{"formula": "cubic AuLuNi4", "sg": "F-43m, cubic", "xc": "PBEsol+DMFT", "largest lasting moment of a d shell in the paramagnet [μB]": 0.189, "largest instantaneous moment of a d shell [μB]": 1.016, "mass enhancement of the quasiparticles": 1.775}
{"formula": "tetragonal AlFeLa2O6", "sg": "I4/m, tetragonal", "xc": "PBEsol+DMFT", "remark": "not the ground state", "largest lasting moment of a d shell in the paramagnet [μB]": 4.674, "largest instantaneous moment of a d shell [μB]": 4.703}
{"formula": "orthorhombic Ba2CuO3", "sg": "Immm, orthorhombic", "case": "under uniaxial strain of +1% in the [001] direction, other dimensions fixed", "xc": "PBEsol+DMFT", "largest lasting moment of a d shell in the paramagnet [μB]": 0.055, "largest instantaneous moment of a d shell [μB]": 0.688, "mass enhancement of the quasiparticles": 1.202}
{"formula": "HfTiIr2Cu2Ga2", "sg": "P-4m2", "xc": "PBEsol+DMFT", "largest lasting moment of a d shell in the paramagnet [μB]": 0.132, "largest instantaneous moment of a d shell [μB]": 1.556, "mass enhancement of the quasiparticles": 1.047}
{"formula": "orthorhombic Ir2RuW", "sg": "Cmcm, orthorhombic", "xc": "PBEsol+DMFT", "largest lasting moment of a d shell in the paramagnet [μB]": 0.075, "largest instantaneous moment of a d shell [μB]": 1.516, "mass enhancement of the quasiparticles": 1.052}
{"formula": "TiFeO3", "sg": "Amm2", "xc": "PBEsol+DMFT", "largest lasting moment of a d shell in the paramagnet [μB]": 3.800, "largest instantaneous moment of a d shell [μB]": 3.833}
{"formula": "CrPt2Pd", "sg": "P4/mmm", "xc": "PBEsol+DMFT", "largest lasting moment of a d shell in the paramagnet [μB]": 3.697, "largest instantaneous moment of a d shell [μB]": 3.902}
{"formula": "orthorhombic GeNbTa", "sg": "Fmmm, orthorhombic", "case": "lattice fixed to that of TaNbSi", "xc": "PBEsol+DMFT", "largest lasting moment of a d shell in the paramagnet [μB]": 0.066, "largest instantaneous moment of a d shell [μB]": 1.726, "mass enhancement of the quasiparticles": 1.057}
{"formula": "monoclinic Mo2TaV", "sg": "C2/m, monoclinic", "xc": "PBEsol+DMFT", "largest lasting moment of a d shell in the paramagnet [μB]": 0.247, "largest instantaneous moment of a d shell [μB]": 1.871, "mass enhancement of the quasiparticles": 1.167}
{"formula": "Mg2Mn2SiGe", "sg": "Imma", "xc": "PBEsol+DMFT", "remark": "not the ground state", "largest lasting moment of a d shell in the paramagnet [μB]": 2.699, "largest instantaneous moment of a d shell [μB]": 3.079}
{"formula": "tetragonal Al8CoFeHf2", "sg": "I4/mmm, tetragonal", "xc": "PBEsol+DMFT", "largest lasting moment of a d shell in the paramagnet [μB]": 0.592, "largest instantaneous moment of a d shell [μB]": 1.705, "mass enhancement of the quasiparticles": 1.572}
{"formula": "tetragonal NiPtZnZr", "sg": "I-4m2, tetragonal", "xc": "PBEsol+DMFT", "largest lasting moment of a d shell in the paramagnet [μB]": 0.128, "largest instantaneous moment of a d shell [μB]": 1.002, "mass enhancement of the quasiparticles": 1.206}